First-principles data

- ordered Ga0.75Al0.25P0.75Sb0.25 [R3m, #160], (11-20) slab, film thickness 6.0 Å: HSE06 theoretical band-gap energy 0.8 eV
- Al3ZnCa3Ge2 [P-62m, #189], Zn_Ge[0] center, calculated in a cell of 27 atoms: OFR2 density of states N(E) averaged over approximately E_F ± 0.4 eV 0.322 states/eV per atom
- Co5Ni2Ga [Amm2], neutral Ni-on-Co antisite (site 1 of 3), 32-atom cell, from the pure elements: PBEsol formation enthalpy 0.0 eV
- Sn2InAu [R3m, #160]: PET-OMAD-S (machine-learned potential) (remark: doubtful: it relaxed to a cell whose proportions differ from the given one's by over 8%) lowest optical phonon frequency at Γ (imaginary shown as negative) 73.65 cm^-1
- Al4V2Y [I4/mmm, #139], (101) slab, film thickness 8.2 Å: PBEsol density of states N(E) averaged over approximately E_F ± 0.2 eV 0.937 states/eV per atom
- ordered ZrPtS0.5Se3.5 [P3m1, #156]: mTASK density of states N(E) averaged over approximately E_F ± 0.4 eV 0.099 states/eV per atom
- RuZr4N2 [Cmcm, #63], F_N center, site fraction 1/8: HSE06 substitution energy -0.2 eV
- Sc4Sb3Se [Cmmm]: PBEsol density of states N(E) averaged over approximately E_F ± 0.4 eV 0.350 states/eV per atom
- Pt7SbS8 [P1, #1], pair in the far arrangement: N12 (remark: doubtful: it includes the strain energy of another functional's geometry) binding energy E_b of the defect pair (negative for attraction) 0.651 eV
- InSeO3F [P-1, #2], (001) slab, film thickness 13.0 Å: r2SCAN theoretical band-gap energy 3.6 eV
- Pt2Te [P63/mmc, #194], (0001) slab, film thickness 13.0 Å: PBEsol work function Φ 5.1 eV
- RhPtGe2 [Pmn21], (010) surface, 5.5 Å film: PBEsol work function Φ 4.8 eV